Computed values

Within PBEsol on r2SCAN+rVV10 geometries, the Ca4Hf3O10 member of the Ruddlesden-Popper homologous series ((001) epilayer, biaxial strain +2%, SG P21/c, ideal R-P axes, a ≤ b) (remark: not checked against measurements; the Ruddlesden-Popper cell can't hold tilts that may lower it) is found to have an a-axis Born effective charge averaged over the Ca atoms of 2.38 e, a mean Born charge of calcium in the b direction of 2.38 e, an average Born effective charge of Ca along the c axis of 2.47 e, an a-axis Born effective charge averaged over the Hf atoms of 5.54 e, a mean Born charge of hafnium in the b direction of 5.54 e and an average Born effective charge of Hf along the c axis of 5.25 e. amorphous Al2SiO5 with one added Mo atom (charge state +1, E_F at midgap, averaged over the lowest-energy site of each cell) was studied in r2SCAN meta-GGA (remark: not checked against measurements; a learned potential made the glass), where its E_sol vs. bulk Mo equals 3.40 eV and its solution energy relative to an isolated Mo atom equals -2.21 eV. Within r2SCAN+rVV10 on r2SCAN geometries, the recoil ejection of GeBr2 from the surface of initially clean asymmetric-dimer Ge(100)-p(2×2) with Br added to a coverage of 12.5 × 10¹⁴ atoms/cm² (entire GeBr2 fragment knocked perpendicularly away from the surface, initially held by 2 Ge–Ge bonds with its Ge atom 1.57 Å lower than the highest atom, lateral cell area 1.28 nm², 0 K) (remark: the same calculation in r2SCAN missed its lab check on differences between elements' cohesive energies) is found to have an unrelaxed removal energy of neutral GeBr2 (all atoms fixed) of 2.56 eV. The complex formed by Al on the Ga site and Li on the Ga site in wurtzite gallium nitride (No. 186) (Q = 0, S = 1, ~C1) was studied in HSE06 hybrid DFT, where its net spin magnetization summed over all Al sites equals 0.00 electrons, its net spin magnetization summed over all Ga sites equals -0.04 electrons, its net spin magnetization summed over all Li sites equals 0.06 electrons and its net spin magnetization summed over all N sites equals 1.98 electrons. Within TASK, interstitial O near the interface of SiO2 on 4H-SiC(11-20) (7.4 Å into the 4H-SiC from interface 2, bonded to 1 C + 1 Si at charge 0, bonded to 4 Si at charge -2) (remark: one site in one model; the same calculation in HSE06 missed its lab check) is found to have an effective correlation energy U_eff at charge state -1 of -2.28 eV. Within HISS, interstitial H in amorphous In-W-Zn oxide (In:W:Zn = 3:1:2) (155-atom sample no. 3, Fermi level at the conduction band minimum, against ½H2) (remark: a learned potential made the glass; the activation energy is too high, to judge by measurements on In-Ga-Zn oxides) is found to have an E_f + E_m (lowest formation energy, long-range migration barrier), q = +1 of 0.90 eV. Within r2SCAN meta-GGA, a free-standing 0.87 nm thick (111) film of titanium disilicide (No. 70) (cell setting a shortest and c longest, 14 layers thick, Si termination top and bottom with the cut 0.28 Å above the next Si layer, ordered adsorbed Cl at 4.4 nm⁻² on the top side only) (remark: this method missed its lab check on elements' work functions) is found to have a (Φ_top + Φ_bottom)/2 of 4.94 eV. Within LAK on r2SCAN geometries, an In atom (bonded to 6 O; 3.44 Å from the defect) at interstitial H (charge +1; as a hydroxyl; nearest metals In at 2.5 Å, In at 2.6 Å, Ga at 2.6 Å, In at 3.0 Å and In at 3.3 Å) in a-In-Ga-O (cation ratio In:Ga = 2:1) (remark: such values missed their lab check, which had only other elements; a learned potential made the glass) is found to have a quadrupole coupling constant C_Q of ¹¹⁵In of -386 MHz. Within harmonic transition-state theory on RPBE//rev-vdW-DF2, CH3CH(CH3)OH* → CH3CH(CH2)OH* + H* on Mo(110) precovered with 3.6 PF3/nm² (slab cell with a surface area of 1.12 nm²) (remark: may be too fast, as any rise to the separated fragments isn't counted) is found to have a log10 of the forward rate coefficient in s⁻¹ at 200 °C of 3.7, a log10 of the forward rate coefficient in s⁻¹ at 300 °C of 5.2 and a log10 of the forward rate coefficient in s⁻¹ at 400 °C of 6.2. Interstitial Rh in beta-Si3N4 (P63/m) (charge -3) was studied in r2SCAN meta-GGA (remark: such values missed their lab check; metastable, as the same atoms form a lower defect), where its initial-state shift in N 1s core-electron binding energy (ΔCEBE) from its perfect-crystal value, for a single atom 4.1 Å from the defect center equals -2.15 eV and its initial-state shift in N 1s core-electron binding energy (ΔCEBE) from its perfect-crystal value, for a single atom 5.1 Å from the defect center equals -1.74 eV. The band of the symmetric C-H stretch of CH3 bonded to C (6 modes per cell) at the reacting site after the step O-H* + Hf(OiPr)4 → O-Hf(OiPr)3* + iPrOH on α-cristobalite SiO2(101) with 4.9 single silanols per nm² (1.6 nm² cell) was studied in rev-vdW-DF2 (remark: the product may have lower forms), where its average length of the stretching bonds equals 1.102 Å. Within PBEsol ΔSCF on r2SCAN geometries, the complex formed by O on the N site and O on the N site in h-boron nitride (No. 194) (at the measured lattice, charge 0, atom: O with 2 B at 1.36 to 1.40 Å, part of the defect) (remark: such values missed their lab check) is found to have an O 1s core-level binding energy shift relative to substitutional O on the N site in charge state +1 of -4.09 eV. Ga on Hf's site next to a vacancy of O in HfZrO4 (Pc) (polar orthorhombic phase, Hf and Zr in alternate (001) planes, charge 0, spin 1/2, on the O site with 2 Hf and 1 Zr at a mean 2.11 Å, about C1 symmetry, nucleus: Ga with 5 O at 1.99 to 2.27 Å, part of the defect and with the most spin) was studied in r2SCAN on HSE06 geometries (remark: this charge is never the stable one; the isotropic part lacks core polarization; in a test radical the isotropic part was over 25% off the all-electron value), where its isotropic hf interaction constant a of ⁶⁹Ga equals 3387 MHz and its ⁶⁹Ga anisotropic hyperfine parameter b (A∥ = a + 2b) equals 48.6 MHz. The complex formed by W on the In site and the Zn vacancy in IGZO (No. 10) (Ga and Zn ordered in rows, charge 0, spin 1/2, on the In site with 6 O at a mean 2.19 Å, about C1 symmetry, nucleus: W with 7 O at 1.87 to 2.60 Å, part of the defect and with the most spin) was studied in DD-PBE0 on HSE06 geometries (remark: transition-metal guests' couplings missed their lab check; sensitive to the k-mesh; much of the isotropic part may be the PAW potential's error; the PAW potential made test molecules' isotropic parts too large; the orbital term is left out, and may be large; the isotropic part lacks core polarization), where its A_iso(¹⁸³W) equals -191 MHz. H_i in a-In-Al-Zn-O (In:Al:Zn = 3:1:2) was studied in r2SCAN + transition-state theory (remark: a learned potential made the glass; the activation energy is too high, to judge by measurements on In-Ga-Zn oxides), where its SD over samples of the activation energy for defect diffusion (charge +1, 100–400 °C) equals 0.11 eV. Within rev-vdW-DF2, the dissociation of adsorbed HCOOH into HCOO* and H* on Ir(111) bearing 1.9 hexafluoroacetylacetonate per nm² (1.61 nm² cell, hfac: hexafluoroacetylacetonate) (remark: this method missed its lab check on clean surfaces' barriers; the clean surface's cell may differ in width) is found to have a transition-state energy relative to that on the clean surface, both referenced to the gas phase of 0.08 eV. the As_Ga substitutional defect near the HfO2/GaAs(110) interface (d = 7.1 Å from interface 2 into GaAs, bottom (110) face of GaAs facing HfO2, 4-fold As coordination) was studied in HISS (remark: one site in one model; one charge is only metastable; the same calculation in HSE06 missed its lab check), where its 0/-1 CTL relative to the GaAs VBM equals 1.79 eV and its 0/-2 CTL relative to the GaAs VBM equals 1.69 eV. The ligand transfer F* + Si(CH3)4 → CH3* + SiF(CH3)3, which hands CH3 to the added Ga atom (originally bonded to 6 F) on (01-12) surface of GaF3 with one extra GaF3 unit (2.01 nm² slab cell) was studied in rev-vdW-DF2//r2SCAN+rVV10 (remark: not checked against measurements), where its ΔE_ads before reaction (negative if bound) equals -0.86 eV and its reaction energy from the separated reactants to the separated products, in the surface's lowest form found equals -1.23 eV. diffusion of the pair of substitutional S and a vacancy on Sc sites along the Σ5 (310)[001] symmetric tilt grain boundary in L12 Al3Sc was studied in RPBE (remark: not checked against measurements; a lower path may exist), where its migration barrier along [001] equals 2.12 eV. The complex formed by Ta on the Zr site and Y on the Zr site in m-zirconia (charge +1, spin 1/2, about C1 symmetry, nucleus: O with 3 Zr at 2.06 to 2.16 Å, 2.69 Å from the atom with the most spin) was studied in HSE06 hybrid DFT, where its ¹⁷O isotropic hyperfine coupling constant equals -2.65 MHz, its ¹⁷O anisotropic hfi parameter (A∥ − a)/2 equals -4.52 MHz, its electric quadrupole interaction constant eQV_zz/h of O-17 equals -0.53 MHz, its EFG asymmetry parameter η equals 0.79, its site spin magnetisation (Voronoi-cell integration) equals 0.024 electrons and its PAW-sphere s spin population of the atom equals 0.001 electrons. SiH3SiHSiH3 on N(CH3)2-covered, Si-terminated TaSi2(10-12) (N(CH3)2 coverage 3.9 nm⁻²) (slab cell with a surface area of 1.53 nm²) was studied in rev-vdW-DF2 (remark: the layer rearranges into a higher form than its reference, and a lower one may exist; an adsorbed state may be short-lived), where its net Bader charge of the adsorbate equals -0.71 e, its work function change upon adsorption, ΔΦ equals 0.29 eV and its upper end of the adsorbate's harmonic vibrational spectrum equals 2143 cm-1. Within r2SCAN+rVV10//rev-vdW-DF2, loss of one Br atom from adsorbed SiBrI3 to the surface, forming SiI3* and Br*, on Si-terminated Mo5Si3(110) (remark: not checked against measurements) is found to have a reaction energy at infinite separation of the adsorbed species of -0.35 eV. An In atom (bonded to 5 O; 3.69 Å from the defect) at an O vacancy holding two H (charge 0; as two H on metals; the missing O was bonded to 3 In; nearest metals In at 2.0 Å, In at 2.3 Å, In at 2.5 Å, Zn at 2.9 Å and In at 3.4 Å) in amorphous In-Zn oxide (In:Zn = 5:1) was studied in r2SCAN meta-GGA (remark: not checked against measurements; a learned potential made the glass; with the core hole its sign may differ), where its initial-state In 1s core-level binding energy shift relative to the In average in the defect-free film equals -0.25 eV and its In 1s BE shift (initial state only, same atom, defective minus pristine) equals 0.05 eV. gaseous CdBr2 (name: cadmium dibromide) was studied in binary-encounter-Bethe (BEB) theory on G0W0 levels//ωB97X-D3(BJ) (remark: not checked against measurements), where its Maxwellian electron-impact ionization rate coefficient at T_e = 2 eV equals 4.1e-16 m³/s, its Maxwellian electron-impact ionization rate coefficient at T_e = 3 eV equals 3.4e-15 m³/s, its Maxwellian electron-impact ionization rate coefficient at T_e = 5 eV equals 2.1e-14 m³/s and its Maxwellian electron-impact ionization rate coefficient at T_e = 10 eV equals 1e-13 m³/s. Within r2SCAN on r2SCAN+rVV10 geometries, the adsorbed product of the step H2 → H* + H* (H2 dissociates at a bond to H) on bare Cu(110) surface (areal coverage of 0.93 per square nanometer) (remark: the product may have lower forms) is found to have a work function after adsorption of 4.64 eV. Cl on O's site in amorphous Ga-Zn oxide (Ga:Zn = 1:5) (at an O site originally bonded to Ga at 1.84 Å, Zn at 1.96 Å, Zn at 2.06 Å, Zn at 2.15 Å) was studied in DD-PBE0 (remark: a learned potential made the glass; not checked against measurements; one site in one model), where its Fermi level, counted upwards from the conduction band minimum, at which the ion takes two electrons and parts into a neutral O vacancy and a distant ion (charge +1) equals -0.60 eV. antipolar orthorhombic Pbca ZrO2 with cation fractions of 3.12% lanthanum and 3.12% vanadium (fully relaxed Zr30LaVO64 supercell, one special quasi-random structure) was studied in HSE06 on r2SCAN+rVV10 geometries (remark: not checked against measurements), where its energy relative to the polar orthorhombic Pca2_1 phase equals 7.7 meV per formula unit. a polar o-phase (Pca21) Hf0.5Zr0.5O2 (001) layer between two grounded Si-terminated CoSi2 (001) contacts (8 cation planes thick, ordered alloy, fluorite-type CoSi2 strained to fit the film, abrupt single-domain model, polarization counted from cubic fluorite, with 1/2 O removed and 1/2 N added for each outermost cation at its top interface, polarized away from the top interface) was studied in r2SCAN+rVV10 (remark: not checked against measurements; the electrode is strained by up to 5.1%), where its zero-field out-of-plane polarisation of the structure at the film centre, referenced to the cubic fluorite phase equals 55.4 μC/cm2, its dielectric displacement at the film centre equals 55.4 μC/cm2 and its strain normal to the interface at the film's mid-thickness, taking bulk with the same in-plane lattice as zero equals 0.0 %. antipolar orthorhombic Pbca HfO2 with cation fractions of 9.38% lanthanum and 9.38% phosphorus (fully relaxed Hf26La3P3O64 supercell, one special quasi-random structure) was studied in r2SCAN+rVV10, where its cell volume normalized per cation site equals 33.85 Å³. Within r2SCAN+rVV10, a short-circuited Pt(111)/wurtzite Al0.67Sc0.33N(0001)/Pt(111) capacitor (8 cation planes, zigzag-chain alloy, strained fcc platinum electrodes, atomically sharp interfaces, single domain, Ti interlayer substituting the first metal plane of the top electrode, polarization pointing toward the top electrode) (remark: not checked against measurements) is found to have an average out-of-plane polar displacement of cations relative to anions in the bulk of 0.50 Å. Within HSE06 ΔSCF on r2SCAN+rVV10 geometries, an F atom (bonded to H, and to Al of the surface) of intact adsorbed HF on AlN(0001) with 0.75 F per top-layer Al atom (areal coverage of 1.00 per square nanometer) (remark: not checked against measurements; the slab has an unscreened polarization field; partly dissociated, with a bond stretched by over 18%; a bond of the surface opens) is found to have a F 1s XPS chemical shift referenced to the F atom bonded to H in the free HF molecule of -1.37 eV. the gas-phase dissociative electron attachment e⁻ + Cu(nacnac)(CNMe) → Cu(CNMe) + nacnac⁻ (CNMe: methyl isocyanide, nacnac: N,N'-dimethyl-2,4-pentanediiminato) was studied in B2GP-PLYP-D3(BJ)//ωB97X-D3(BJ) (remark: not checked against measurements), where its thermochemical onset at 0 K equals 2.84 eV.